Formula & System & Functional & Remark & Lower limit of log10 of the uptake rate on Cu(111) over that on fluorinated SiO2 (150 °C) & Lower limit of log10 of the uptake rate on Cu(111) over that on fluorinated SiO2 (250 °C) & Lower limit of log10 of the uptake rate on Cu(111) over that on fluorinated SiO2 (350 °C) & Upper limit of log10 of the uptake rate on Cu(111) over that on fluorinated SiO2 (150 °C) & Upper limit of log10 of the uptake rate on Cu(111) over that on fluorinated SiO2 (250 °C) & Upper limit of log10 of the uptake rate on Cu(111) over that on fluorinated SiO2 (350 °C) \\
\hline
bare Cu(111) versus amorphous SiO2 with 4.1 F per nm² & initial uptake of HfCl4 with no inhibitor, P_prec = 10 Pa & transition-state theory on optB88-vdW//r2SCAN+rVV10 (no better than guessing on published processes) & r2SCAN+rVV10 missed its lab check on sticking probabilities; first steps on ideal surfaces, not a film's selectivity; one patch of a glass that a learned potential made; the limits are for a further step that takes 1 s or no time; the slab has a lower form; this approach missed its lab check on selectivity & 0.8 & -1.6 & -3.2 & 11.6 & 11.4 & 12.3 \\